Simulation summary

1. bare Ru(0001), surface Ru atom (bonded to H and 9 Ru; level with the adsorbate-free surface's top heavy atom) beside the adsorbed product of the step SiMe3* → SiMe2* + Me* (earlier: SiMe3(NMe2) dissociates at its bond to NMe2), coverage 0.99 per nm²: r2SCAN ΔSCF on r2SCAN+rVV10 geometries (remark: its lab check passed, but had no case like this; the product may have lower forms) binding energy Eb of the ruthenium 3d5/2 level with respect to the Fermi energy after calibration to one experimental line 279.61 eV, Ru 3d5/2 CLS relative to the substrate component -0.39 eV, ΔBE_initial(Ru 3d5/2) vs. substrate peak -0.33 eV, relaxation contribution to the Ru 3d5/2 chemical shift with respect to the substrate peak -0.06 eV